Simulation summary

Within HSE06, the AlBaCu2 (10-10) surface (space group R-3m) (thickness t = 12.3 Å) is found to have a calculated band gap of 0.0 eV.

Sulfur-site arsenic (As_{S}) (site 5 of 6) in S3TeVW (space group P3m1) (1 out of 18) was studied in PBEsol+DMFT, where its largest local d moment surviving at long times in the paramagnet equals 0.671 μB and its largest unscreened (instantaneous) d-shell local moment equals 1.924 μB.

Within PBEsol, BaPt2As (space group I-42d) is found to have a density of states within about 0.2 eV of the Fermi energy of 0.326 states/eV per atom.

Within MACE-MPA-0 (machine-learned potential), the Pt2SnY2 (1 0 0) surface (space group P4/mbm) (thickness t = 7.6 Å) is found to have a surface energy σ of 1.3 J/m^2.

the Cu4Ni4Rh (0 0 1) surface (space group I4/mmm) (thickness t = 3.5 Å) was studied in PBEsol, where its density of states within about 0.2 eV of the Fermi energy equals 1.409 states/eV per atom, its spin polarization around the Fermi energy equals -67.00 % and its maximum spin magnetic moment on a single atom equals 0.744 μB.

Aluminum-site indium (In_{Al}) (next to 2 P and 2 Sb) in Al2Ga6P7Sb (space group P1) (1 out of 4) was studied in r2SCAN, where its lattice parameter along the a axis equals 3.933 Å, its unit cell dimension b equals 8.785 Å, its lattice constant c equals 10.44 Å, its mean distance between the dopant and its 4 nearest neighbours equals 2.597 Å and its ΔV/V (per-atom volumes) equals 1.281 %.

Within r2SCAN, iridium-site ruthenium (Ru_{Ir}) (next to 4 Ir and 8 Nb) in Ir4Nb3Zn (space group P4/mmm) (1 out of 16) is found to have a substitution energy of 0.9 eV.

Rh4Bi3PS4 (space group R3) was studied in SCAN+rVV10, where its energy at which optical absorption first reaches 10 per micrometre equals 1.231 eV, its R(589 nm) equals 50.44 %, its optical constant n at 589 nm equals 4.266, its 589 nm extinction coefficient equals 2.588, its optical constant n at 193 nm equals 1.316 and its 193 nm extinction coefficient equals 1.893.

Al6CuFe6Mn3 (space group C2) was studied in PBEsol (remark: doubtful), where its calculated band gap equals 0.0 eV.

the Au2Sb (0001) surface (space group P6_3/mmc) (thickness t = 17.1 Å) was studied in TM, where its work function Φ equals 4.6 eV.

In2MgPo4 (space group I-42m) was studied in HISS, where its calculated band gap equals 0.7 eV.

Within HSE06, the CuLa3 (1 1 0) surface (space group P4/mmm) (thickness t = 12.8 Å) is found to have a calculated band gap of 0.0 eV.